Calculations on amorphous indium-zinc oxide (1:2 In:Zn) (defect-free) with HSE06 on r2SCAN geometries (remark: such values missed their lab check; a learned potential made the glass) yield an ensemble average of the mean ¹⁷O C_Q magnitude over 7 quenched structures of 2.66 MHz, a ¹⁷O NMR quadrupolar coupling C_Q (mean absolute value, minimum over 7 melt-quench models) of 2.31 MHz, a largest site-averaged ¹⁷O C_Q magnitude among 7 quenched models of 2.86 MHz, a sample-to-sample 1σ of the mean ¹⁷O quadrupolar coupling strength C_Q, 7 quenched samples of 0.18 MHz, a mean size of the quadrupole coupling C_Q of ⁶⁷Zn, mean over 7 quenched samples of 20.9 MHz and a lowest average absolute ⁶⁷Zn quadrupole coupling constant C_Q of 7 quenched models of 19.8 MHz.
Calculations on amorphous indium-gallium oxide (1:2 In:Ga) (defect-free) with LAK on r2SCAN geometries (remark: such values missed their lab check; a learned potential made the glass) yield an ensemble average of the mean ¹⁷O C_Q magnitude over 8 quenched structures of 4.22 MHz, a ¹⁷O NMR quadrupolar coupling C_Q (mean absolute value, minimum over 8 melt-quench models) of 4.04 MHz, a largest site-averaged ¹⁷O C_Q magnitude among 8 quenched models of 4.50 MHz, a sample-to-sample 1σ of the mean ¹⁷O quadrupolar coupling strength C_Q, 8 quenched samples of 0.15 MHz, a mean size of the quadrupole coupling C_Q of ⁷¹Ga, mean over 8 quenched samples of 17.1 MHz and a gallium-71 mean absolute C_Q (min of 8 quenched samples) of 16.0 MHz.
Calculations on the 84 O atoms in amorphous Ga-Zn oxide (Ga:Zn = 1:2) (defect-free, quenched sample 3) with HSE06 on r2SCAN geometries (remark: such values missed their lab check; a learned potential made the glass) yield a mean absolute ¹⁷O quadrupolar coupling constant C_Q over all sites of 3.81 MHz, a ⟨abs(C_Q)⟩ of ¹⁷O over the 37 sites with 3 metal–O bonds each of 5.05 MHz and a ⟨abs(C_Q)⟩ of ¹⁷O over the 47 sites with 4 metal–O bonds each of 2.84 MHz.
Calculations on the 102 O atoms in amorphous indium-zinc oxide (5:1 In:Zn) (defect-free, quenched sample 7) with r2SCAN meta-GGA (remark: such values missed their lab check; a learned potential made the glass) yield a mean absolute ¹⁷O quadrupolar coupling constant C_Q over all sites of 2.93 MHz, a ⟨abs(C_Q)⟩ of ¹⁷O over the 30 sites with 3 metal–O bonds each of 4.29 MHz and a ⟨abs(C_Q)⟩ of ¹⁷O over the 72 sites with 4 metal–O bonds each of 2.37 MHz.
Calculations on the 108 O atoms in amorphous Ga2O3 (defect-free, quenched sample 6) with r2SCAN meta-GGA (remark: such values missed their lab check; a learned potential made the glass) yield a mean absolute ¹⁷O quadrupolar coupling constant C_Q over all sites of 5.15 MHz, a ⟨abs(C_Q)⟩ of ¹⁷O over the 4 sites with 2 metal–O bonds each of 5.18 MHz, a ⟨abs(C_Q)⟩ of ¹⁷O over the 97 sites with 3 metal–O bonds each of 5.33 MHz and a ⟨abs(C_Q)⟩ of ¹⁷O over the 7 sites with 4 metal–O bonds each of 2.67 MHz.